DFT results

Q: What does r2SCAN+U give for rhombohedral SmBiNi2O6 (R3)?
A: The net non-4f magnetic moment is 0.00 μB per formula unit.

Task: estimate the r2SCAN meta-GGA result for orthorhombic SmMnB4 (Pbam).
Answer: net non-4f magnetic moment 0.00 μB per formula unit

Q: What does r2SCAN+U give for orthorhombic BaDy2MnO5 (Pnma)?
A: The net non-4f magnetic moment is 0.00 μB per formula unit.

Task: estimate the r2SCAN meta-GGA result for Pr8CoGa3 (P63mc).
Answer: net non-4f magnetic moment 0.07 μB per formula unit, magnetization excluding 4f moments 0.003 T and percentage spin polarisation at E_F without 4f moments 39

Task: estimate the r2SCAN+rVV10 result for Er6MnTe2 (P-62m).
Answer: net non-4f magnetic moment 0.92 μB per formula unit, magnetization excluding 4f moments 0.046 T and percentage spin polarisation at E_F without 4f moments 18

Task: estimate the r2SCAN+rVV10 result for Tl3Tm3NpS8 (R-3m).
Answer: net non-4f magnetic moment 0.00 μB per formula unit

Q: What does r2SCAN meta-GGA give for La2Pm3PuN6 (C2/m)?
A: The net non-4f magnetic moment is 0.00 μB per formula unit.

Q: What does r2SCAN meta-GGA give for NdMgNi4H4 (Pmn21)?
A: The net non-4f magnetic moment is 0.00 μB per formula unit.

Q: What does r2SCAN meta-GGA give for hexagonal SmCd2 (P6/mmm)?
A: The net non-4f magnetic moment is 0.24 μB per formula unit, the magnetization excluding 4f moments is 0.038 T and the percentage spin polarisation at E_F without 4f moments is 16.

Task: estimate the r2SCAN+U result for orthorhombic BaDyCo4O7 (Cmc2_1).
Answer: net non-4f magnetic moment 0.00 μB per formula unit

Q: What does r2SCAN+rVV10 give for rhombohedral Ho7PtI12 (R-3)?
A: The net non-4f magnetic moment is 0.00 μB per formula unit.

Task: estimate the r2SCAN meta-GGA result for SmPuN2Br (P21/m).
Answer: net non-4f magnetic moment 0.00 μB per formula unit